orthorhombic V2TiC2 [No. 71], sulfur in an interstitial position by r²SCAN → E_bind (single S interstitial) 0.80 eV, volume occupied by a single inserted S atom 9.7 Å³, change in the cell's net magnetic moment due to a single sulfur interstitial 0.00 Bohr magnetons
Fe7Ni3 [C2/m], interstitial S by r²SCAN → E_bind (single S interstitial) -1.32 eV, volume occupied by a single inserted S atom 17.8 Å³, change in the cell's net magnetic moment due to a single sulfur interstitial -1.29 Bohr magnetons
Cu2ZrSn [P63/mmc], interstitial S by r²SCAN (remark: with the framework broken) → E_bind (single S interstitial) -0.06 eV
MgHg3Te4 [P-43m], interstitial S by r²SCAN+rVV10 → E_bind (single S interstitial) -0.68 eV, volume occupied by a single inserted S atom 3.9 Å³, change in the cell's net magnetic moment due to a single sulfur interstitial 0.00 Bohr magnetons